First-principles data

Calculations on SrCaO₂ (space group P-3m1) (3:3 superlattice) with r2SCAN yield a direction-averaged hole mass mh (harmonic mean) of 1.125 m_0, a Voigt–Reuss–Hill shear modulus of 68.19 GPa, an E_Hill of 167.8 GPa, a Poisson's ratio (Hill) of 0.230, an aggregate compressional wave velocity VP of 6.755 km s⁻¹ and a polycrystalline shear wave velocity of 3.999 km s⁻¹. With WC, we obtain for ScAlTe₃ (space group Pmm2) (2:2 superlattice) a direction-averaged hole mass mh (harmonic mean) of 0.754 m_0. Calculations on Mg₂Zn₂SSe₃ (space group Cm) with PBEsol yield a direction-averaged hole mass mh (harmonic mean) of 0.345 m_0. Calculations on RbAuC₂ (space group P4₂/mmc) with PBEsol (remark: doubtful) yield a direction-averaged hole mass mh (harmonic mean) of 0.677 m_0. With PBEsol, we obtain for Ag4Si2TeSSe4 (space group Cm) (1 + 1 superlattice) a direction-averaged hole mass mh (harmonic mean) of 0.699 m_0 and a median of the energy distribution of optical transitions of 3.880 eV. With SCAN, we obtain for K₂Au₄AsP (space group I-4) (1:1 superlattice) a direction-averaged hole mass mh (harmonic mean) of 0.280 m_0. Calculations on SnSiO₄ (space group I-4m2) with LAK yield a direction-averaged hole mass mh (harmonic mean) of 2.682 m_0. With HSE06, we obtain for ZnSiSbAs (space group C2) (3:3 superlattice) a direction-averaged hole mass mh (harmonic mean) of 0.265 m_0. With r2SCAN, we obtain for SrY₂Se₂S₂ (space group P2/m) (3:3 superlattice) a direction-averaged hole mass mh (harmonic mean) of 0.769 m_0. Calculations on Mg₃Cd₃Se₂Te₄ (space group Cm) with r2SCAN yield a direction-averaged hole mass mh (harmonic mean) of 0.352 m_0. Calculations on Sr₆SnSiO₂ (space group P4/mmm) (1:1 superlattice) with HSE06 (remark: doubtful: the gap is so narrow that the bands may be inverted) yield a direction-averaged hole mass mh (harmonic mean) of 0.059 m_0. With r2SCAN, we obtain for Y2SeSF2 (space group P2/m) (1 + 1 superlattice) (remark: doubtful) a direction-averaged hole mass mh (harmonic mean) of 1.027 m_0. With LDA, we obtain for RbCuC2 (space group P42/mmc) a direction-averaged hole mass mh (harmonic mean) of 0.979 m_0 and a median of the energy distribution of optical transitions of 4.098 eV. Calculations on CaMgTaN3 (space group C2) with r2SCAN yield a direction-averaged hole mass mh (harmonic mean) of 0.568 m_0. With HSE06, we obtain for Cu2C2N2SeS (space group Pc) (2 + 2 superlattice) a direction-averaged hole mass mh (harmonic mean) of 0.615 m_0. With r2SCAN, we obtain for Cd₂SiGeN₄ (space group I-4) (3:3 superlattice) a direction-averaged hole mass mh (harmonic mean) of 1.048 m_0. With LDA, we obtain for Na₂SrCaSb₂ (space group P-4m2) (1:1 superlattice) (remark: doubtful) a direction-averaged hole mass mh (harmonic mean) of 3.665 m_0. With MS-B86bl, we obtain for MgYCuAs2 (space group P3m1) (remark: doubtful: the gap is so narrow that the bands may be inverted) a direction-averaged hole mass mh (harmonic mean) of 0.201 m_0. With PBEsol, we obtain for CaMg₂Se₃ (space group P-3m1) a direction-averaged hole mass mh (harmonic mean) of 0.379 m_0. With r2SCAN, we obtain for Rb₂SrCaP₂ (space group P-4m2) a direction-averaged hole mass mh (harmonic mean) of 1.117 m_0, a Voigt–Reuss–Hill shear modulus of 10.30 GPa, an E_Hill of 26.92 GPa, a stiffness matrix element C11 of 46.11 GPa, a stiffness matrix element C12 of 6.09 GPa and a stiffness matrix element C13 of 16.50 GPa. Calculations on PbMgSeTe (space group P63mc) with HSE06 yield a direction-averaged hole mass mh (harmonic mean) of 0.527 m_0. With r2SCAN+rVV10, we obtain for Y₂H₂ClI₃ (space group P3m1) a direction-averaged hole mass mh (harmonic mean) of 1.130 m_0. Calculations on chalcopyrite MgSiP₂ with PBEsol+D3(BJ) yield a direction-averaged hole mass mh (harmonic mean) of 0.342 m_0. Calculations on Cs2AuCuTe2 (space group C2/m) with r2SCAN (remark: doubtful) yield a direction-averaged hole mass mh (harmonic mean) of 0.450 m_0. With r2SCAN+rVV10, we obtain for BaSrGaNbO₆ (space group R-3m) (2:2 superlattice) (remark: doubtful) a direction-averaged hole mass mh (harmonic mean) of 1.270 m_0. Calculations on NaLiTa₂O₆ (space group R3) (2:2 superlattice) with PBEsol (remark: doubtful) yield a direction-averaged hole mass mh (harmonic mean) of 2.793 m_0. Calculations on La₂SeSF₂ (space group P2₁/m) (2:2 superlattice) with r2SCAN yield a direction-averaged hole mass mh (harmonic mean) of 0.734 m_0. With PBEsol+D3(BJ), we obtain for Zn₂SeS (space group P-4m2) (1:1 superlattice) a direction-averaged hole mass mh (harmonic mean) of 0.303 m_0. Calculations on beta-cristobalite-type GeO₂ (space group I-42d) with PBEsol (remark: doubtful: two programs disagree under PBEsol) yield a direction-averaged hole mass mh (harmonic mean) of 2.821 m_0. With r2SCAN, we obtain for Ir₂Sn₂SeS (space group P-1) (4:4 superlattice) a direction-averaged hole mass mh (harmonic mean) of 0.377 m_0. With PBEsol, we obtain for Lu₂TaNbO₈ (space group C2) (1:1 superlattice) a direction-averaged hole mass mh (harmonic mean) of 1.760 m_0, a Voigt–Reuss–Hill shear modulus of 73.74 GPa, an E_Hill of 193.0 GPa, a max. Γ phonon freq. (computed cell) of 805.0 cm⁻¹, a Poisson's ratio (Hill) of 0.309 and an aggregate compressional wave velocity VP of 5.474 km s⁻¹. Calculations on Sc3InSe3S3 (space group R3) (2 + 2 superlattice) with r2SCAN yield a direction-averaged hole mass mh (harmonic mean) of 0.558 m_0.